Simulation summary

With transition-state theory on optB88-vdW//r2SCAN+rVV10, we obtain for tris(acetylacetonato)iridium adsorbed on a full inhibitor layer of (dimethylamino)trimethylsilane (bound by SiMe3(NMe2) → SiC5H14N* + ½ H2; 1.9 per nm²), less one molecule per cell, on bare ruthenium(0001) (1.57 nm² cell) (remark: not checked against measurements; with estimated vibrations) an Arrhenius activation energy of molecular desorption at 250 °C of 1.23 eV, a log10 of the first-order rate constant for molecular desorption in s⁻¹ at 150 °C of 8.1, a log10 of the first-order rate constant for molecular desorption in s⁻¹ at 250 °C of 10.9 and a log10 of the first-order rate constant for molecular desorption in s⁻¹ at 350 °C of 12.8.
Calculations on (1-ethyl-1,4-cyclohexadiene)(ethylbenzene)ruthenium adsorbed on α-cristobalite SiO2(101) surface with a single-silanol density of 4.9 nm⁻² (1.63 nm² cell) with transition-state theory on HSE06-D3(BJ)//r2SCAN+rVV10 (remark: not checked against measurements) yield an Arrhenius activation energy of molecular desorption at 250 °C of 0.94 eV, a log10 of the first-order rate constant for molecular desorption in s⁻¹ at 150 °C of 7.5, a log10 of the first-order rate constant for molecular desorption in s⁻¹ at 250 °C of 9.6, a log10 of the first-order rate constant for molecular desorption in s⁻¹ at 350 °C of 11.1 and a log10 of the first-order rate constant for molecular desorption in s⁻¹ at 450 °C of 12.1.
With transition-state theory on r2SCAN+rVV10, we obtain for MoO2Cl2 adsorbed on a full inhibitor layer of bis(dimethylamino)dimethylsilane (bound by SiMe2(NMe2)2 + H* → SiC4H12N* + C2H7N; 1.7 per nm²), less one molecule per cell, on amorphous HfO2 with 6.7 OH per 100 Å² of surface (1.19 nm² cell) (remark: not checked against measurements; one patch of a glass that a learned potential made; with estimated vibrations) an Arrhenius activation energy of molecular desorption at 400 °C of 1.48 eV, a log₁₀ of the Arrhenius prefactor for desorption of the intact molecule, in s⁻¹, at 400 °C of 17.9, a log10 of the first-order rate constant for molecular desorption in s⁻¹ at 250 °C of 3.7, a log10 of the first-order rate constant for molecular desorption in s⁻¹ at 400 °C of 6.9 and a log10 of the first-order rate constant for molecular desorption in s⁻¹ at 550 °C of 8.9.
Calculations on tetrakis(dimethylamido)hafnium adsorbed on a full inhibitor layer of imidazole (bound by imidazole → C3H3N2* + ½ H2; 6.1 per nm²), less one molecule per cell, on bare W(110) (1.48 nm² cell) with transition-state theory on rev-vdW-DF2//r2SCAN+rVV10 (remark: not checked against measurements; the inhibitors move aside, over an unknown barrier; with estimated vibrations) yield an Arrhenius activation energy of molecular desorption at 250 °C of 0.91 eV, a log10 of the first-order rate constant for molecular desorption in s⁻¹ at 150 °C of 8.3, a log10 of the first-order rate constant for molecular desorption in s⁻¹ at 250 °C of 10.4 and a log10 of the first-order rate constant for molecular desorption in s⁻¹ at 350 °C of 11.8.
Calculations on MoCl5 adsorbed on a full inhibitor layer of aniline (bound by aniline → C6H6N* + ½ H2; 2.4 per nm²) on bare tantalum(110) (1.23 nm² cell) with transition-state theory on optB88-vdW//r2SCAN+rVV10 (remark: not checked against measurements; the adsorbed precursor is ionized, so this holds only at about one per cell; with estimated vibrations) yield an Arrhenius activation energy of molecular desorption at 400 °C of 2.12 eV, a log10 of the first-order rate constant for molecular desorption in s⁻¹ at 250 °C of -3.6, a log10 of the first-order rate constant for molecular desorption in s⁻¹ at 400 °C of 1.0 and a log10 of the first-order rate constant for molecular desorption in s⁻¹ at 550 °C of 3.8.
With transition-state theory on r2SCAN+rVV10, we obtain for tris(cyclopentadienyl)lanthanum adsorbed on a full inhibitor layer of butanethiol (bound by BuSH → C4H9S* + ½ H2; 5.6 per nm²) on clean TiN(100) (1.78 nm² cell) (remark: not checked against measurements; the reference layer relaxed to a lower form; with estimated vibrations) an Arrhenius activation energy of molecular desorption at 250 °C of 0.61 eV, a log₁₀ of the Arrhenius prefactor for desorption of the intact molecule, in s⁻¹, at 250 °C of 17.6, a log10 of the first-order rate constant for molecular desorption in s⁻¹ at 150 °C of 10.3, a log10 of the first-order rate constant for molecular desorption in s⁻¹ at 250 °C of 11.7 and a log10 of the first-order rate constant for molecular desorption in s⁻¹ at 350 °C of 12.6.
With transition-state theory on r2SCAN+rVV10, we obtain for MoO2Cl2 adsorbed on a full inhibitor layer of hexanethiol (bound by HexSH → C6H13S* + ½ H2; 5.9 per nm²) on bare molybdenum(110) (1.54 nm² cell) (remark: not checked against measurements; it binds more strongly between the inhibitors; with estimated vibrations) an Arrhenius activation energy of molecular desorption at 400 °C of 0.54 eV, a log₁₀ of the Arrhenius prefactor for desorption of the intact molecule, in s⁻¹, at 400 °C of 16.4, a log10 of the first-order rate constant for molecular desorption in s⁻¹ at 250 °C of 11.2, a log10 of the first-order rate constant for molecular desorption in s⁻¹ at 400 °C of 12.4 and a log10 of the first-order rate constant for molecular desorption in s⁻¹ at 550 °C of 13.1.
Calculations on tetrakis(dimethylamido)hafnium adsorbed on a full inhibitor layer of (dimethylamino)trimethylsilane (bound by SiMe3(NMe2) → SiC5H14N* + ½ H2; 1.9 per nm²), less one molecule per cell, on bare cubic TaN(100), distorted (1.54 nm² cell) with transition-state theory on r2SCAN+rVV10 (remark: not checked against measurements; the ideal slab's distortion is peculiar to this cell; with estimated vibrations) yield an Arrhenius activation energy of molecular desorption at 250 °C of 1.69 eV, a log₁₀ of the Arrhenius prefactor for desorption of the intact molecule, in s⁻¹, at 250 °C of 25.6, a log10 of the first-order rate constant for molecular desorption in s⁻¹ at 150 °C of 5.5, a log10 of the first-order rate constant for molecular desorption in s⁻¹ at 250 °C of 9.3 and a log10 of the first-order rate constant for molecular desorption in s⁻¹ at 350 °C of 11.9.
Calculations on H2O adsorbed on a full inhibitor layer of 1,2,4-triazole (bound by triazole + NH2* → C2H2N3* + NH3; 3.4 per nm²) on amorphous Si3N4 with 4.3 NH2 and 4.3 NH per nm² (1.16 nm² cell) with transition-state theory on ωB97M-V//r2SCAN+rVV10 (remark: r2SCAN+rVV10 missed its lab check on layers' densities and losses; one patch of a glass that a learned potential made; the slab has a lower form) yield an Arrhenius activation energy of molecular desorption at 250 °C of 0.69 eV, a log10 of the first-order rate constant for molecular desorption in s⁻¹ at 150 °C of 8.4, a log10 of the first-order rate constant for molecular desorption in s⁻¹ at 250 °C of 10.0, a log10 of the first-order rate constant for molecular desorption in s⁻¹ at 350 °C of 11.0 and a log10 of the first-order rate constant for molecular desorption in s⁻¹ at 450 °C of 11.8.
With transition-state theory on HSE06-D3(BJ)//r2SCAN+rVV10, we obtain for tetrakis(dimethylamido)hafnium adsorbed on a full inhibitor layer of butylphosphonic acid (bound by BuPO3H2 + OH* → PC4H10O3* + H2O; 3.4 per nm²), less one molecule per cell, on amorphous MoO3, OH coverage 4.1 nm⁻² (native MoOx model) (1.46 nm² cell) (remark: not checked against measurements; its electronic state is in doubt; may be too low, as electrons probably enter the slab's coarsely sampled conduction band; one patch of a glass that a learned potential made; the reference layer relaxed to a lower form; with estimated vibrations) an Arrhenius activation energy of molecular desorption at 250 °C of 1.47 eV, a log10 of the first-order rate constant for molecular desorption in s⁻¹ at 150 °C of 2.8, a log10 of the first-order rate constant for molecular desorption in s⁻¹ at 250 °C of 6.2 and a log10 of the first-order rate constant for molecular desorption in s⁻¹ at 350 °C of 8.5.
With transition-state theory on optB88-vdW//r2SCAN+rVV10, we obtain for MoO2Cl2 adsorbed on a full inhibitor layer of (dimethylamino)trimethylsilane (bound by SiMe3(NMe2) → SiC5H14N* + ½ H2; 2.0 per nm²), less one molecule per cell, on bare rhodium(111) (0.99 nm² cell) (remark: not checked against measurements; its electronic state is in doubt; r2SCAN+rVV10's magnetism here may be an artefact; with estimated vibrations) an Arrhenius activation energy of molecular desorption at 400 °C of 2.22 eV, a log10 of the first-order rate constant for molecular desorption in s⁻¹ at 250 °C of -4.4, a log10 of the first-order rate constant for molecular desorption in s⁻¹ at 400 °C of 0.4 and a log10 of the first-order rate constant for molecular desorption in s⁻¹ at 550 °C of 3.4.
Calculations on tetrakis(dimethylamido)hafnium adsorbed on a full inhibitor layer of butylphosphonic acid (bound by BuPO3H2 + OH* → PC4H10O3* + H2O; 1.4 per nm²), less one molecule per cell, on amorphous WO3 slab with a surface OH density of 4.1 per nm², modeling the native oxide on tungsten (1.46 nm² cell) with transition-state theory on optB88-vdW//r2SCAN+rVV10 (remark: not checked against measurements; one patch of a glass that a learned potential made; with estimated vibrations) yield an Arrhenius activation energy of molecular desorption at 250 °C of 1.45 eV, a log10 of the first-order rate constant for molecular desorption in s⁻¹ at 150 °C of 5.4, a log10 of the first-order rate constant for molecular desorption in s⁻¹ at 250 °C of 8.7 and a log10 of the first-order rate constant for molecular desorption in s⁻¹ at 350 °C of 10.9.
Calculations on MoOCl4 adsorbed on Si0.5Ge0.5(100), with OH on each dimer's Si and H on its Ge, on alternate sides of the row (1.22 nm² cell) with transition-state theory on rev-vdW-DF2//r2SCAN+rVV10 (remark: not checked against measurements; an electron probably moves on adsorption; one random arrangement of the alloy) yield an Arrhenius activation energy of molecular desorption at 250 °C of 1.46 eV, a log10 of the first-order rate constant for molecular desorption in s⁻¹ at 150 °C of -0.9, a log10 of the first-order rate constant for molecular desorption in s⁻¹ at 250 °C of 2.5, a log10 of the first-order rate constant for molecular desorption in s⁻¹ at 350 °C of 4.7 and a log10 of the first-order rate constant for molecular desorption in s⁻¹ at 450 °C of 6.3.
With transition-state theory on r2SCAN+rVV10, we obtain for (benzene)(1,3-cyclohexadiene)ruthenium adsorbed on bare Cu(111) (0.88 nm² cell) an Arrhenius activation energy of molecular desorption at 250 °C of 0.85 eV, a log₁₀ of the Arrhenius prefactor for desorption of the intact molecule, in s⁻¹, at 250 °C of 17.0, a log10 of the first-order rate constant for molecular desorption in s⁻¹ at 150 °C of 6.9, a log10 of the first-order rate constant for molecular desorption in s⁻¹ at 250 °C of 8.8, a log10 of the first-order rate constant for molecular desorption in s⁻¹ at 350 °C of 10.1 and a log10 of the first-order rate constant for molecular desorption in s⁻¹ at 450 °C of 11.0.
With transition-state theory on r2SCAN+rVV10, we obtain for tricarbonyl(trimethylenemethane)ruthenium adsorbed on a full inhibitor layer of 3-hexyne (bound by hexyne → C6H10*; 0.6 per nm²) on non-crystalline RuO2 skin on Ru(0001) carrying 3.8 OH groups per nm² (native oxide of ruthenium, modelled) (1.57 nm² cell) (remark: not checked against measurements; one patch of a glass that a learned potential made; with estimated vibrations) an Arrhenius activation energy of molecular desorption at 250 °C of 0.90 eV, a log₁₀ of the Arrhenius prefactor for desorption of the intact molecule, in s⁻¹, at 250 °C of 17.6, a log10 of the first-order rate constant for molecular desorption in s⁻¹ at 150 °C of 6.9, a log10 of the first-order rate constant for molecular desorption in s⁻¹ at 250 °C of 8.9 and a log10 of the first-order rate constant for molecular desorption in s⁻¹ at 350 °C of 10.3.
Calculations on MoO2Cl2 adsorbed on a full inhibitor layer of (dimethylamino)trimethylsilane (bound by SiMe3(NMe2) → SiC5H14N* + ½ H2; 0.9 per nm²) on clean (010) surface of orthorhombic NiSi (Pnma, b < a and b < c) (1.13 nm² cell) with transition-state theory on r2SCAN+rVV10 (remark: not checked against measurements; the slab has a lower form; with estimated vibrations) yield an Arrhenius activation energy of molecular desorption at 400 °C of 2.80 eV, a log₁₀ of the Arrhenius prefactor for desorption of the intact molecule, in s⁻¹, at 400 °C of 18.2, a log10 of the first-order rate constant for molecular desorption in s⁻¹ at 250 °C of -8.8, a log10 of the first-order rate constant for molecular desorption in s⁻¹ at 400 °C of -2.7 and a log10 of the first-order rate constant for molecular desorption in s⁻¹ at 550 °C of 1.1.
With transition-state theory on HSE06-D3(BJ)//r2SCAN+rVV10, we obtain for trimethoxy(propyl)silane adsorbed on native oxide of Co metal (wurtzite CoO(0001) model, 5.7 bridging OH groups per nm²) (1.40 nm² cell) (remark: not checked against measurements; includes a rearrangement of the surface) an Arrhenius activation energy of molecular desorption at 250 °C of 1.37 eV, a log10 of the first-order rate constant for molecular desorption in s⁻¹ at 150 °C of 6.2, a log10 of the first-order rate constant for molecular desorption in s⁻¹ at 250 °C of 9.4, a log10 of the first-order rate constant for molecular desorption in s⁻¹ at 350 °C of 11.5 and a log10 of the first-order rate constant for molecular desorption in s⁻¹ at 450 °C of 13.0.
Calculations on bis(ethylcyclopentadienyl)ruthenium adsorbed on a-Al2O3 with 7.2 F/nm² (1.11 nm² cell) with transition-state theory on r2SCAN+rVV10 (remark: not checked against measurements; one patch of a glass that a learned potential made; the slab has a lower form) yield an Arrhenius activation energy of molecular desorption at 250 °C of 1.15 eV, a log₁₀ of the Arrhenius prefactor for desorption of the intact molecule, in s⁻¹, at 250 °C of 17.6, a log10 of the first-order rate constant for molecular desorption in s⁻¹ at 150 °C of 3.9, a log10 of the first-order rate constant for molecular desorption in s⁻¹ at 250 °C of 6.6, a log10 of the first-order rate constant for molecular desorption in s⁻¹ at 350 °C of 8.3 and a log10 of the first-order rate constant for molecular desorption in s⁻¹ at 450 °C of 9.6.
With transition-state theory on HSE06-D3(BJ)//r2SCAN+rVV10, we obtain for bis(ethylcyclopentadienyl)ruthenium adsorbed on a full inhibitor layer of butanethiol (bound by BuSH + NH2* → C4H9S* + NH3; 3.4 per nm²) on Si(100)-(2×1), with one NH2 and one H on each dimer, and every NH2 on the same side of the row (1.18 nm² cell) (remark: not checked against measurements; with estimated vibrations) an Arrhenius activation energy of molecular desorption at 250 °C of 0.58 eV, a log10 of the first-order rate constant for molecular desorption in s⁻¹ at 150 °C of 11.3 and a log10 of the first-order rate constant for molecular desorption in s⁻¹ at 250 °C of 12.6.
With transition-state theory on r2SCAN+rVV10, we obtain for (1-ethyl-1,4-cyclohexadiene)(ethylbenzene)ruthenium adsorbed on bare cobalt(0001) (1.47 nm² cell) (remark: the adsorbed molecule has a nearly broken bond) an Arrhenius activation energy of molecular desorption at 250 °C of 2.31 eV, a log₁₀ of the Arrhenius prefactor for desorption of the intact molecule, in s⁻¹, at 250 °C of 18.4, a log10 of the first-order rate constant for molecular desorption in s⁻¹ at 150 °C of -9.2, a log10 of the first-order rate constant for molecular desorption in s⁻¹ at 250 °C of -3.9, a log10 of the first-order rate constant for molecular desorption in s⁻¹ at 350 °C of -0.3 and a log10 of the first-order rate constant for molecular desorption in s⁻¹ at 450 °C of 2.2.
Calculations on (ethylcyclopentadienyl)(pyrrolyl)ruthenium adsorbed on bare platinum(111) (1.07 nm² cell) with transition-state theory on optB88-vdW//r2SCAN+rVV10 (remark: not checked against measurements; a lower, reacted state exists; its electronic state is in doubt) yield an Arrhenius activation energy of molecular desorption at 250 °C of 2.01 eV, a log10 of the first-order rate constant for molecular desorption in s⁻¹ at 150 °C of -5.5, a log10 of the first-order rate constant for molecular desorption in s⁻¹ at 250 °C of -0.9, a log10 of the first-order rate constant for molecular desorption in s⁻¹ at 350 °C of 2.2 and a log10 of the first-order rate constant for molecular desorption in s⁻¹ at 450 °C of 4.4.